Simulation summary

Al$_3$AsSb$_2$ [P3m1] (-1.5% uniaxial strain along [0001]) was studied in HSE06@PBE, where its theoretical E$_{gap}$ equals 1.06 eV.

Within HSEsol, Rb4IBr3 [Pm-3m] is found to have a theoretical E$_{gap}$ of 5.13 eV.

CaF2-type platinum dialuminide (+1.6% biaxial strain in the (110) plane) was studied in PBEsol, where its theoretical E$_{gap}$ equals 0.00 eV. When unstrained PtAl2 (Fm-3m) is measured, the band gap is 0 eV (a metal, no gap).

Within PBE, sphalerite zinc(II) selenide (-1.6% uniaxial strain along [001]) is found to have a theoretical E$_{gap}$ of 1.19 eV. Measurements on unstrained ZnSe (F-43m) find a band gap of 2.8 eV (0 K).